{"compound": "Ti2Ta3Si4", "space_group": "P21/c, No. 14", "method": "DFT-r2SCAN", "average distance from the Ti site to its 7 nearest neighbors [Å]": 2.772}
{"compound": "Ti2PtNi", "space_group": "P21/m, No. 11", "method": "DFT-r2SCAN", "average distance from the Ti site to its 7 nearest neighbors [Å]": 2.657}